Simulation summary

compound  space group  system  method  remark  result
amorphous In-Ga mixed oxide with a molar In-to-Ga ratio of 1:5  -  Ga atom (bonded to 5 O; 2.21 Å from the defect) at an O vacancy (charge 0; the missing O was bonded to 3 Ga; nearest metals Ga at 1.4 Å, Ga at 1.8 Å, Ga at 2.2 Å, Ga at 3.4 Å and Ga at 3.4 Å)  r2SCAN  not checked against measurements; a learned potential made the glass; with the core hole its sign may differ  Ga 1s binding energy shift in the initial-state approximation, relative to the Ga mean in the pristine film 0.51 eV; Ga 1s binding energy shift in the initial-state approximation, relative to the same atom without the defect 0.38 eV
gallium antimonide (GaSb)  -  gallium vacancy (V_{Ga}), lowest-energy structure taken separately for each charge  DD-r2SCAN  not checked against measurements  (2-/3-) CTL above the VBM 0.40 eV; pressure coefficient of ε(-2/-3) − E_V 9 meV/GPa; ∂(E_CBM − ε(-2/-3))/∂P 136 meV/GPa
reaction dmap* → CH3N(CH2)CH2CH(CH3)O* + H* on Al/Cu-terminated θ-CuAl2(101)  -  dmap: 1-dimethylamino-2-propoxide  rev-vdW-DF2  this method missed its lab check  activation energy (E_a) relative to the adsorbed reactant state 1.68 eV
gas-phase dissociation BMe2(NiPr2) → BMe2 + NiPr2  -  -  B2GP-PLYP-D3(BJ)//ωB97X-D3(BJ)  not checked against measurements  D_0 5.06 eV
bare (111)-oriented nickel surface  -  ordered monolayer of the phosphonic acid C12H27O3P (R-PO(OH)2 → RPO3* + H2, R = dodecyl), surface density 3.21 molecules per nm², 1 in each cell  r2SCAN+rVV10 on rev-vdW-DF2 geometries  not checked against measurements  average reaction energy per adsorbate (uncoated surface and gas as reference, negative = favourable) -2.20 eV; bare-substrate work function 5.02 eV
diamond-cubic Ge  Fd-3m  C on Ge's site next to N on Ge's site, at the measured lattice, charge -2, spin 1/2, about C1 symmetry, nucleus: Ge with 4 Ge at 2.45 to 2.48 Å, 4.32 Å from the atom with the most spin  HSE06  probably depends on the cell's size; the isotropic part lacks core polarization  isotropic ⁷³Ge hyperfine constant -8.29 MHz; ⁷³Ge axial hyperfine parameter b (defined by A∥ = a + 2b) -2.21 MHz
solid Nd(C2H12B2N)3(thf) (C2H12B2N has SMILES [BH3-][N+]([BH3-])(C)C)  -  molecular crystal, space group Pca21, 8 formula units per primitive cell, an ordered model of a disordered crystal  r2SCAN-D4//rev-vdW-DF2  the same calculation in rev-vdW-DF2 missed its lab check on differences between like compounds  static-lattice sublimation energy 115.9 kJ mol⁻¹; estimated sublimation enthalpy ΔH_sub at 298 K (static ΔE_sub − 2RT) 111.0 kJ mol⁻¹; D4 London dispersion contribution to the sublimation energy (no vibrations) 79.2 kJ mol⁻¹
fluorinated m-HfO2(-111) with 18.3 F/nm²  -  reaction Hf(hfac)* + 3 F* → Hf vacancy + HfF3(hfac)(g) at a top Hf atom (originally bonded to 6 F; already out on the surface, 6.3 Å from its lattice site), 1.31 nm² supercell with the surface rebuilt  RPBE//r2SCAN+rVV10  not checked against measurements; the surface has many rebuilt forms, and lower ones may exist; the surface is metastable, as it has a lower form  etch product desorption energy -0.30 eV
As• defect bonded to one each of Al, Ga and In near the Al2O3/In0.5Ga0.5As(001) (As-terminated) interface  -  1.1 Å into the In0.5Ga0.5As from interface 1, the upper As-terminated (001) face of In0.5Ga0.5As against Al2O3, total charge 0, reaction: among the atoms of As• + NH3, a step that breaks As-As and N-H and forms As-H and As-N  RPBE  one path at one site in one model; a more direct path may be much lower; not checked against measurements  E_TS − E(DB⁰) − E(NH3, gas) 1.56 eV
monoclinic gallium(III) oxide  -  substitutional lead impurity at the gallium site (Pb_{Ga}), charge 0, spin 1/2, on the Ga site with 6 O at a mean 2.00 Å, about Cs symmetry, nucleus: O with 3 Ga at 1.86 to 2.07 Å and 1 Pb at 2.34 Å, 2.34 Å from the atom with the most spin, mean of 2 alike  HSE06  this charge is never the stable one  spin-up minus spin-down p occupation in the atom's PAW sphere 0.056 electrons
loss of one H atom from adsorbed SiH(CH3)3 to the Ru(0001) surface, leaving Si(CH3)3* and H*, at an oxygen precoverage of 9.8 atoms per nm²  -  supercell area of 1.02 nm²  optB88-vdW//rev-vdW-DF2  the same calculation in rev-vdW-DF2 missed its lab check on clean surfaces' barriers; the clean surface's value is doubtful; it binds differently on the clean surface  transition-state energy relative to that on the clean surface, both referenced to the gas phase -0.71 eV
amorphous In-Zn mixed oxide with a molar In-to-Zn ratio of 2:1  -  In atom (bonded to 6 O at 2.09 to 2.40 Å), undefected host, quenched structure no. 5  LAK on r2SCAN geometries  such values missed their lab check, which had only other elements; a learned potential made the glass  ¹¹⁵In NMR quadrupolar coupling parameter C_Q 164 MHz